Computed values

| compound | symmetry | case | functional | remark | surface energy [J/m²] |
|---|---|---|---|---|---|
| Mg₂HgZnS₄ | P3m1 | (112̄0) surface, 8.0 Å film | r2SCAN+SOC | doubtful: it includes the strain energy of another functional's geometry | 0.46 |